Q: What does r²SCAN give for ordered Hf0.5Zr0.5Sn0.5Si0.5O4 (space group Pmm2) (superlattice with a 2 + 2 repeat)?
A: The mean bond length at the Zr site for 4-fold coordination is 2.132 Å.